Simulation summary

At the MS1 level, monoclinic ordered YHf0.5Zr0.5NO2 in C2 shows a directional harmonic mean hole mass ⟨1/m_h*⟩⁻¹ of 1.059 m_e.

At the r²SCAN+rVV10 level, monoclinic Cs2KInI4 in P2/m (remark: doubtful) shows a directional harmonic mean hole mass ⟨1/m_h*⟩⁻¹ of 1.190 m_e.

According to r²SCAN+D3(BJ), monoclinic Sb3AsO2S4 in Cm (remark: doubtful) has a directional harmonic mean hole mass ⟨1/m_h*⟩⁻¹ of 1.433 m_e.

According to HSE06+D3(BJ), W4Se3S3Te2 in P1 has a directional harmonic mean hole mass ⟨1/m_h*⟩⁻¹ of 0.697 m_e, a VRH shear modulus G of 53.04 GPa, an E_VRH of 127.8 GPa, a highest Γ-point phonon frequency of the simulation cell of 420.1 cm-1, a formation energy referenced to the Cm phases of W2S3Te and W2Se3Te of 9.267 meV per atom and a Poisson's ratio (Voigt–Reuss–Hill average) of 0.204.

At the r2SCAN meta-GGA level, SrMg2Zr3N6 in C2/m shows a directional harmonic mean hole mass ⟨1/m_h*⟩⁻¹ of 0.456 m_e, a VRH shear modulus G of 114.1 GPa, an E_VRH of 281.1 GPa, a highest Γ-point phonon frequency of the simulation cell of 647.6 cm-1, a formation energy referenced to the R-3m phases of SrZrN2 and MgZrN2 of 92.93 meV per atom and a Poisson's ratio (Voigt–Reuss–Hill average) of 0.232.

According to r2SCAN meta-GGA, monoclinic YSbS3 in P2_1/m has a directional harmonic mean hole mass ⟨1/m_h*⟩⁻¹ of 0.721 m_e.

According to DFT (PBEsol), rhombohedral LaAl4AgS8 in R3m has a directional harmonic mean hole mass ⟨1/m_h*⟩⁻¹ of 0.833 m_e, a VRH shear modulus G of 35.88 GPa, an E_VRH of 92.44 GPa, a second-order elastic constant C11 of 135.9 GPa and a second-order elastic constant C12 of 45.33 GPa.

According to r²SCAN+D3(BJ), AsAt3 in R-3 has a directional harmonic mean hole mass ⟨1/m_h*⟩⁻¹ of 0.831 m_e.